When Cd substituting for Ga (site 1 of 3) in InGaN2 (space group Cm) (11.1% Cd) is calculated with AM05 (remark: doubtful), the net spin magnetic moment per cell is 0.000 Bohr magnetons and the largest local magnetic moment (spin contribution) is 0.000 Bohr magnetons. We ran rVV10 on the (110) surface of Mo2Cr (space group I4/mmm) (10.9 Å film) (remark: doubtful) and found that its DOS within ~0.2 eV of E_F is 0.899 states/eV per atom. When AsP (space group C2) is calculated with SevenNet-l3i5 (machine-learned potential) (remark: doubtful: it includes the strain energy of another functional's geometry), the heat of formation is 0.07 eV atom⁻¹. When a monoclinic CoSb2(001) slab (space group P21/c) (8.6 Å film) is calculated with LDA (remark: doubtful), the electron work function is 4.74 eV. When the (11-20) surface of CuPt-ordered InAlP2 (space group R3m) (8.1 Å film) is calculated with HSE06@PBE, the electron affinity (EA) is 3.77 eV. We ran r²SCAN on a Sn-for-Sb substitution (SnSb) in half-Heusler ZrCoSb (space group F-43m) (1 in 8) and found that its computed widest gap in the density of states around E_F is 1.080 eV and its computed E_LUMO − E_HOMO is 0.000 eV. We ran PET-OMAD-S (machine-learned potential) on ScGe2NbTe8 (space group Cm) and found that its heat of formation is -0.40 eV atom⁻¹. When pyrite-type PdSe2 is calculated with PBE, the lattice parameter a is 6.269 angstrom, the ρ_calc is 7.129 g cm⁻³, the mean nearest-neighbour (NN) spacing is 2.500 angstrom and the minimum distance between any two atoms is 2.436 angstrom. Measurements on PdSe2 (distorted pyrite-type orthorhombic, Pbca) find a density of 6.77 g/cm³. We ran r²SCAN on a HfTa2Si6(001) slab (space group C222) (13.3 Å film) and found that its DOS within ~0.2 eV of E_F is 0.449 states/eV per atom. When a neutral C-site vacancy (VC) in Ge2SiC (space group Pmn21) (32-atom cell, from the pure elements) is calculated with PET-OMat-S (machine-learned potential), the formation energy E_f is 1.56 eV. When a TaVO5(010) slab (space group P21/m) (9.3 Å film) is calculated with HSE06, the electron affinity (EA) is 4.78 eV. When a Ti-for-Sc substitution (TiSc) in ScAlO3 (space group R3m) (1 in 7) is calculated with PBEsol, the net spin magnetic moment per cell is 1 Bohr magnetons and the largest local magnetic moment (spin contribution) is 0.678 Bohr magnetons. We ran HSE06 on beta-Ge3N4 (space group P63/m) and found that its computed E_g^dir is 3.237 eV. When a two-dimensional crystal of Hf3ZrSe8 (space group P-3m1) (1 layer) is calculated with PBE+D3(BJ), the heat of formation is -1.23 eV atom⁻¹. When HfZrNbN3 (space group Fmm2) is calculated with LDA, the DOS within ~0.4 eV of E_F is 0.382 states/eV per atom. We ran r2SCAN+rVV10 on PbSnSTe (space group R3m) (remark: doubtful: the gap is so narrow that the bands may be inverted) and found that its conduction-band effective mass is 0.15 m_e. When Zn3Cd5S4Se2Te2 (space group Cm) is calculated with PBEsol, the heat of formation is -0.55 eV atom⁻¹. When a two-dimensional crystal of gamma-InSe (space group R3m) (3 layers) is calculated with LDA (VWN), the conduction-band effective mass is 0.13 m_e. We ran PBEsol on the (110) surface of CoNiAl2 (space group P4/mmm) (4.0 Å film) (remark: doubtful) and found that its DOS within ~0.2 eV of E_F is 0.804 states/eV per atom. When a neutral Ga-on-In antisite in In2GaAlO6 (space group P-6m2) (30-atom cell) is calculated with PBEsol, the mean outward NN displacement Δr around the defect is -0.127 angstrom and the greatest distance moved by any host atom is 0.129 angstrom. When the (100) surface of FeCo2Ni (space group I-4m2) (3.5 Å film) is calculated with PBEsol, the surface energy is 2.80 J/m2. We ran LDA on HfTiZr2O8 (space group P1) and found that its E_mix (ref. HfZrO4 and TiZrO4, both P21) is 2.732 meV/atom. When a Sb-for-Ge substitution (SbGe) in Ca2SnGe2 (space group P4/mbm) (25% Sb) is calculated with r²SCAN, the DOS within ~0.4 eV of E_F is 0.302 states/eV per atom. We ran PBE on a Sc-for-Zr substitution (ScZr) in Hf3Zr2N5 (space group C2/m) (1 in 6) and found that its lattice parameter a is 5.582 angstrom, its unit cell dimension b is 3.224 angstrom, its lattice parameter c is 13.32 angstrom, its avg. dopant–NN distance (6 neighbors) is 2.280 angstrom and its ΔV/V (per-atom volumes) is -0.410 %. When Ga4TeSe2S (space group P3m1) is calculated with PBE+D3(BJ), the lattice parameter a is 3.818 angstrom and the lattice parameter c is 31.73 angstrom. When a (010)-oriented slab of VNi2 (about 7 Å thick, with Cr for the outermost V) is calculated with PBE, the net spin moment is 0.52 Bohr magnetons per atom. We ran HSE06@PBE on a P-for-O substitution (PO) (site 1 of 2) in GeSiO4 (space group C2221) (1 in 16) (remark: doubtful) and found that its computed widest gap in the density of states around E_F is 2.680 eV. When Sn4As3 (space group R-3m) is calculated with PBEsol (remark: doubtful), the DOS within ~0.2 eV of E_F is 0.335 states/eV per atom. When a neutral O vacancy (site 5 of 6) in SnSiGeO6 (space group P1) (27-atom cell, from the pure elements) is calculated with PBEsol, the formation energy E_f is 4.04 eV. When a neutral Te vacancy (site 2 of 6) in ScBi2SbTe6 (space group Cm) (30-atom cell, from the pure elements) is calculated with LDA (remark: doubtful: it includes the strain energy of another functional's geometry), the formation energy E_f is 1.96 eV. We ran RPBE on neutral interstitial O (O_i) in CSi3 (space group Pm) (24-atom cell, C-rich) (remark: doubtful: it includes the strain energy of another functional's geometry) and found that its formation energy E_f is -2.65 eV. We ran PBEsol on CdHgZn2Se2S2 (space group Pm) and found that its hole conductivity effective mass (directional harmonic mean) is 0.136 m_e, its G_H is 21.29 GPa, its E_VRH is 57.26 GPa, its highest zone-center phonon frequency of the computed cell is 296.8 cm⁻¹ and its E_mix (ref. CdHgZn2S4 and CdHgZn2Se4, both Pm) is 7.345 meV/atom.